Calculated properties

paramelaconite (Cu4O3) ((110) plane strained biaxially by -1.6%) was studied in HISS, where its net magnetic moment μ equals 0.3 μB/atom.

LaY2B6 (R-3m) (+3% biaxial strain in the (0001) plane) was studied in DFT-PBEsol, where its volume per atom equals 13 Å^3/atom.

Within r2SCAN+D3(BJ)-ATM+SOC, CIN (R3m) is found to have a volume per atom of 26 Å^3/atom.

Within MACE-MPA-0 (machine-learned potential), intermetallic Hf4NiPd7Zn4 (P-43m) is found to have an elastic stiffness c11 of 118.6 GPa, an elastic stiffness c12 of 139.2 GPa and an elastic stiffness c44 of 46.06 GPa.